{"formula": "LaOBr on BiOI", "xc": "r2SCAN+rVV10", "binding energy [meV/Å²]": 10.3, "spacing [Å]": 3.66, "interface dipole [eV]": -0.00519}
{"formula": "Fm-3m PbSe(100) on Pm-3m PbTiO3(100)", "xc": "r2SCAN+rVV10", "work of separation [J/m²]": 0.567, "shortest distance across [Å]": 2.69, "interface dipole [eV]": -0.0854}
{"formula": "Au(111) on Cu(111), lattice match 2", "xc": "r2SCAN+rVV10", "work of separation [J/m²]": 2.81, "shortest distance across [Å]": 2.50, "contact potential [eV]": 0.420}
{"formula": "La2BiO2(103) on body-centered cubic W(110)", "xc": "r2SCAN+rVV10", "work of separation [J/m²]": 2.06, "shortest distance across [Å]": 2.03, "contact potential [eV]": -1.42}
{"formula": "Au(100) on Cu3TaTe4(110), lattice match 4", "xc": "r2SCAN+rVV10", "shortest distance across [Å]": 2.54, "interface dipole [eV]": 0.978}
{"formula": "SrCaAl4", "sg": "F-43m", "xc": "DFT-r2SCAN", "bulk modulus [GPa]": 56}
{"formula": "P63/mcm Ta5N6(0001) on F-43m AlSb(111)A, fit 2", "xc": "r2SCAN+rVV10", "remark": "this method failed a lab check: work of separation", "work of separation [J/m²]": 1.78}
{"formula": "YPd3(100) on ScPd3(100), lattice match 2", "xc": "r2SCAN+rVV10", "work of separation [J/m²]": 4.23, "shortest distance across [Å]": 2.78, "contact potential [eV]": 0.743}
{"formula": "RuAl(111) on YNbO4(22-1)", "xc": "r2SCAN+rVV10", "remark": "this method failed a lab check: work of separation", "work of separation [J/m²]": 1.55}
{"formula": "ZrS(001) on NdS2(100)", "xc": "r2SCAN+rVV10", "remark": "this method failed a lab check: work of separation", "work of separation [J/m²]": 0.607}
{"formula": "Au(110)/SrF2(110)", "xc": "r2SCAN+rVV10 with HSE06 band edges", "remark": "this method failed a lab check: a barrier's change between two metals on one substrate", "electron barrier [eV]": 3.94, "hole barrier [eV]": 5.13}
{"formula": "Pm-3m Ni3Ge(110) on Fm-3m K2SnCl6(110)", "xc": "r2SCAN+rVV10", "shortest distance across [Å]": 2.22, "interface dipole [eV]": -0.0812}
{"formula": "NiSb2(010) on MgAl2Se4(0001)", "xc": "r2SCAN+rVV10", "shortest distance across [Å]": 3.53, "interface dipole [eV]": 0.263}
{"formula": "Fd-3m La2Hf2O7(110) on Ibam Ba2ZnSb2(011)", "xc": "r2SCAN+rVV10 with HSE06 band edges", "valence offset (film less substrate) [eV]": -3.71, "conduction offset (film less substrate) [eV]": 1.58}
{"formula": "Dy2O3(110) on RbErO2(10-14)", "xc": "r2SCAN+rVV10", "work of separation [J/m²]": 1.41, "shortest distance across [Å]": 2.25, "interface dipole [eV]": 0.871}
{"formula": "Sn(100) bonded to TaN-terminated Ta2N(10−11) (ε-Fe2N type)", "xc": "r2SCAN+rVV10", "work of separation [J/m²]": 1.88, "work of adhesion (at most twice the metal's surface energy) [J/m²]": 1.19, "contact angle [degrees]": 0, "spacing [Å]": 2.08}
{"formula": "R-3 ZnPtF6(01-12) on P42/mnm MgF2(110)", "xc": "r2SCAN+rVV10", "work of separation [J/m²]": 0.331, "shortest distance across [Å]": 2.07, "interface dipole [eV]": 0.167}
{"formula": "P4/nmm BiOI(001) on Cmc21 SrBi2Ta2O9(100)", "xc": "r2SCAN+rVV10 with HSE06 band edges", "valence offset (film less substrate) [eV]": 1.35, "conduction offset (film less substrate) [eV]": -0.378}
{"formula": "TaRuSb(110) on Sc2S3(001)", "xc": "r2SCAN+rVV10", "work of separation [J/m²]": 1.13, "shortest distance across [Å]": 2.46, "interface dipole [eV]": 0.0429}
{"formula": "Fm-3m Au(111) on P-43m Cu3TaS4(110)", "xc": "r2SCAN+rVV10", "remark": "this method failed a lab check: work of separation", "work of separation [J/m²]": 0.923}
{"formula": "LaMg(100)/ferroelectric orthorhombic HfO2(100)", "xc": "r2SCAN+rVV10 with HSE06 band edges", "remark": "this method failed a lab check: a barrier's change between two metals on one substrate", "electron barrier [eV]": 1.22, "hole barrier [eV]": 4.82}
{"formula": "monoclinic BiVO4(11-1)/AgAlO2(11-20) interface, lattice match 2", "xc": "r2SCAN+rVV10 with HSE06 band edges", "valence offset (film less substrate) [eV]": -0.645, "conduction offset (film less substrate) [eV]": -0.382}
{"formula": "Ni3Hf on an a-SiO2 substrate", "xc": "r2SCAN with HSE06 band edges", "remark": "a learned potential made the glass; doubtful", "hole barrier [eV]": 5.06}
{"formula": "CuGaSe2(101) on rhombohedral BaTiO3(11-20), lattice match 2", "xc": "r2SCAN+rVV10", "work of separation [J/m²]": 0.715, "shortest distance across [Å]": 1.87, "interface dipole [eV]": 0.968}